First-principles data

Crystal & Space group & Theory & Bulk elastic modulus [GPa] \\
\hline
ZrRuZn$_{4}$ intermetallic & #216 & DFT-r2SCAN & 155 \\
calcium bismuth ruthenium oxide CaBi$_{3}$Ru$_{4}$O$_{14}$ & #5 & DFT-r2SCAN & 150 \\
zirconium tetraiodide (ZrI$_{4}$) & #15 & r2SCAN+rVV10 & 12 \\
SnGe2Se6 & C2/c & r2SCAN+rVV10 & 23 \\
Y2Au4InGa3 & P-4m2 & DFT-r2SCAN & 104 \\
AlGaMgTeSe$_{3}$ & #1 & r2SCAN+rVV10 & 38 \\
lanthanum gold silicide LaAu$_{2}$Si$_{2}$ & #139 & DFT-r2SCAN & 117 \\
barium lanthanum copper oxide BaLa$_{4}$Cu$_{5}$O$_{12}$ & #83 & DFT-r2SCAN & 131 \\